{"compound": "CaLa2SnO6", "space_group": "No. 148", "system": "Bi replacing Sn (BiSn), substitution level 1/4", "method": "DFT-PBE", "cell spin magnetic moment [Bohr magnetons]": 0.924, "highest spin moment of any atom [Bohr magnetons]": 0.180}
{"compound": "CrReO6", "space_group": "No. 11", "method": "rev-vdW-DF2", "volume [A^3/atom]": 11.8}
{"compound": "zinc-blende AlAs", "space_group": "F-43m", "system": "(110) surface, 12.2 Å film", "lab value": "AlAs (F-43m): electron affinity = 3.5 eV (approximate value)", "method": "DFT-PBEsol", "electron affinity (EA) [eV]": 4.36}
{"compound": "PdNiGeSi(110) slab", "space_group": "No. 25", "system": "4.6 Å slab", "method": "DFT-PBEsol", "work function Φ [eV]": 4.82}
{"compound": "GaP", "space_group": "No. 166", "lab value": "GaP (F-43m): smallest direct gap = 2.77 eV (298 K, spectroscopic ellipsometry)", "method": "PBE0@PBE", "calculated minimum direct band gap [eV]": 2.516}
{"compound": "HfSSe", "system": "neutral antisite S on the Se sublattice (SSe) in a sheet, periodic cell with 36 atoms", "method": "WC", "ionization potential (IP) [eV]": 5.89}
{"compound": "hcp Re", "space_group": "No. 194", "lab value": "band gap = 0 eV (a metal, no gap)", "method": "WC", "calculated VBM–CBM gap [eV]": 0.00}
{"compound": "cubic SnTe", "system": "neutral Li at an interstitial site (Li_{i}), in the tin-rich limit, using a cell of 32 atoms", "method": "PW91", "remark": "doubtful: it includes the strain energy of another functional's geometry", "ΔE_f [eV]": -0.49}
{"compound": "WGe2(001) slab", "space_group": "No. 139", "system": "8.2 Å slab", "method": "PET-MAD-S 1.6 (machine-learned potential)", "surface energy [J m⁻²]": 1.34}
{"compound": "beta-PtI2", "method": "HSE06@PBE", "calculated minimum direct band gap [eV]": 1.829}
{"compound": "HfZrBr8", "space_group": "No. 3", "method": "DFT-r2SCAN", "remark": "doubtful: it includes the strain energy of another functional's geometry", "formation energy [eV per atom]": -1.76}
{"compound": "Bi4SbAs3Se6Te6", "space_group": "Pm", "method": "PBE+D3(BJ)", "mixing energy relative to Bi2Sb2Se3Te3 and Bi2As2Se3Te3 in the Cm structure [meV/atom]": 2.293}